Calculations on the (110) surface of MnCoPdNi [Pmm2] (6.3 Å film) with DFT (PBE) yield a work function of 4.52 eV.
Calculations on a B20-type rhodium germanide(001) slab (12.1 Å slab) with DFT-LDA yield a density of states within about 0.2 eV of the Fermi level of 0.505 states/eV per atom.